Computed values

RPBE//r2SCAN+rVV10 gives the etch step (*O)2Si(OH)2 + HF(g) + H2O(g) → (*O)SiF(OH)2 + *OH + H2O(g) (HF breaking the Si-O back bond, with H2O as the proton's relay) on hydroxylated α-quartz SiO2(0001) surface with a geminal silanol density of 9.7 OH/nm² (1.44 nm² supercell) (remark: not checked against measurements) an E_ads of both molecules together before reaction (negative if bound) of -0.57 eV, a reaction energy from the separated reactants to the separated products of 0.86 eV, a reaction energy ΔE = E(separated products) − E(separated reactants), best site found of 0.05 eV and a final-state energy before desorption, relative to the separated reactants of 0.70 eV.